Simulation summary

r2SCAN predicts that CsScTe2 (P63/mmc) (constrained to the RbScTe2 lattice) has a bulk modulus of 41 GPa.